junction between InAs and InP$_{0.3125}$As$_{0.6875}$, coherently strained to (001)-oriented InAs
functional: HSE06 + SOC
barrier height for electrons going from InAs to InP0.3125As0.6875: 0.139 eV
barrier height for holes going from InAs to InP0.3125As0.6875: 0.073 eV
calculated bandgap of InAs: 0.300 eV
calculated bandgap of InP0.3125As0.6875: 0.511 eV